Calculated properties

CoP2O6 (space group C2/c), temperature: 300, mass of: O, mass: 4.0 | Boltzmann equation in r2SCAN+U, with O's mass set to 4 (remark: without scattering by spins) | lattice thermal conductivity along b at 300 K by the Boltzmann equation in r2SCAN+U, with one element's mass changed 2.07 W/(m K) | lattice thermal conductivity along c at 300 K by the Boltzmann equation in r2SCAN+U, with one element's mass changed 1.94 W/(m K)
LiNiSbO4 (space group Imma), temperature: 300, grain: 20, mass of: Li, mass: 1.0 | Boltzmann equation in r2SCAN+U, with Li's mass set to 1 (remark: without scattering by spins) | lattice thermal conductivity along b at 300 K by the Boltzmann equation in r2SCAN+U, with one element's mass changed 28.48 W/(m K) | lattice thermal conductivity along c at 300 K by the Boltzmann equation in r2SCAN+U, with one element's mass changed 17.05 W/(m K) | mean lattice thermal conductivity in grains of 20 nm at 300 K by the Boltzmann equation in r2SCAN+U, with one element's mass changed 5.02 W/(m K)